K4TlInCl6 (C2/m); GGA-PBEsol; calculated band gap 3.25 eV